We ran PBEsol on the (11-20) surface of delta-tungsten mononitride (thickness t = 8.6 Å) and found that its D(E) averaged from about 0.2 eV below to about 0.2 eV above E_F is 0.512 states/eV per atom.
When substitutional cadmium on the indium site in ordered In0.5Al1.5O3 in R3, rhombohedral (sublattice concentration 1/4) is calculated with SevenNet-0 (machine-learned potential), the energy of substitution is 2.0 eV.
When the (010) surface of Ag2PdSn in P21/m, monoclinic (thickness t = 4.7 Å) is calculated with PBEsol, the E_vac − E_F is 4.5 eV.
We ran LDA on substitutional bromine on the iodine site in a sheet of zinc iodide (sublattice concentration 1/24) and found that its conduction band minimum below the vacuum level is 3.3 eV.
When Ca2Co2O5 in Pbam, orthorhombic is calculated with PBEsol, the D(E) averaged from about 0.4 eV below to about 0.4 eV above E_F is 0.612 states/eV per atom, the electron spin polarization in an energy window around E_F is -69.19 % and the maximum site-projected spin moment is 1.646 Bohr magnetons.
We ran RPBE on substitutional mercury on the gallium site in Ag2GaAlSe4 in I-4, tetragonal (sublattice concentration 1/4) (remark: doubtful: it includes the strain energy of another functional's geometry) and found that its energy of substitution is 2.1 eV.
When Na2SnWO6 in R-3, rhombohedral is calculated with PBEsol, the unit-cell edge length a is 5.489 angstrom and the unit-cell parameter c is 13.54 angstrom.
When substitutional tantalum on the hafnium site (site 1 of 2) in ordered Hf0.75Zr0.25S2 in P-3m1, trigonal (sublattice concentration 1/9) is calculated with rVV10, the unit-cell edge length a is 3.653 angstrom, the unit-cell parameter c is 23.41 angstrom, the mean dopant–neighbour distance over the 6 closest atoms is 2.515 angstrom and the relative change in mean atomic volume is -1.137 %.
When WMoS2Te2 in P3m1, trigonal is calculated with r²SCAN, the theoretical largest energy gap near the Fermi level is 0.285 eV and the theoretical occupied-unoccupied gap is 0.285 eV.
We ran r²SCAN on a neutral arsenic-on-gallium antisite defect in GaAl2PAs2 in P3m1, trigonal (24-atom simulation cell) and found that its theoretical largest energy gap near the Fermi level is 0.219 eV and its theoretical occupied-unoccupied gap is 0.043 eV.
When a neutral vacancy on the phosphorus sublattice in Au2PbP2 in Cmcm, orthorhombic (vs. pure elements, 30 atoms/cell) is calculated with PBE+D3(BJ) (remark: doubtful: it includes the strain energy of another functional's geometry), the defect formation energy is 2.6 eV.
We ran r²SCAN on a neutral vacancy on the germanium sublattice in ordered Ge1.5Si1.5N4 in R3, rhombohedral (28-atom simulation cell) and found that its net μ_spin per cell is 4 Bohr magnetons and its maximum site-projected spin moment is 0.568 Bohr magnetons.
We ran LDA on the (0001) surface of hcp Ni in P63/mmc (12.1 Å film) and found that its D(E) averaged from about 0.2 eV below to about 0.2 eV above E_F is 1.977 states/eV per atom, its electron spin polarization in an energy window around E_F is -81.80 % and its maximum site-projected spin moment is 0.642 Bohr magnetons.
When the (100) surface of magnesium metasilicate in C2/m, monoclinic (thickness t = 12.6 Å) is calculated with PBE, the ⟨d_NN⟩ is 1.719 angstrom, the film thickness t from the outermost nuclear positions is 12.12 angstrom and the closest atom–atom distance is 1.606 angstrom.
We ran PBEsol on the (010) surface of ordered Sc0.75Al0.25N in C2/m, monoclinic (thickness t = 6.2 Å) and found that its ⟨d_NN⟩ is 1.980 angstrom, its film thickness t from the outermost nuclear positions is 4.601 angstrom and its closest atom–atom distance is 1.884 angstrom.
When LaNi2Ge2 in Fmmm, orthorhombic is calculated with PET-OMat-S (machine-learned potential), the average volume per atom is 18 Å^3/atom.
When a neutral oxygen interstitial in spinel zinc gallate in Fd-3m, cubic (vs. pure elements, 28 atoms/cell) is calculated with MACE-MPA-0 (machine-learned potential), the defect formation energy is 2.2 eV.
We ran LDA on a neutral vacancy on the oxygen sublattice in rock salt cadmium oxide (32-atom simulation cell, O-rich chemical potentials) and found that its defect formation energy is 3.0 eV.
We ran PBE+D3 on the (11-20) surface of InGaPAs in P3m1, trigonal (thickness t = 4.1 Å) and found that its theoretical minimum vertical band gap is 1.929 eV.
When PtCuAl4 in I422, tetragonal is calculated with r²SCAN, the D(E) averaged from about 0.2 eV below to about 0.2 eV above E_F is 0.369 states/eV per atom.
When a neutral vacancy on the titanium sublattice in Sc3TiN4 in Pm-3m, cubic (vs. pure elements, 32 atoms/cell) is calculated with r²SCAN, the defect formation energy is 4.2 eV.
We ran PBE on Mg2SnSiN4 in I-4, tetragonal and found that its single-crystal elastic constant C13 is 122.1 GPa, its single-crystal elastic constant C33 is 182.9 GPa and its single-crystal elastic constant C44 is 122.3 GPa.
We ran PBEsol on lithium disulfide in P63/mmc, hexagonal and found that its theoretical energy band gap is 1.0 eV.
We ran PBE+D3(BJ) on a neutral vacancy on the indium sublattice (next to 4 As) in In2Ga4As5Sb in P3m1, trigonal (vs. pure elements, 36 atoms/cell) (remark: doubtful: it includes the strain energy of another functional's geometry) and found that its defect formation energy is 2.1 eV.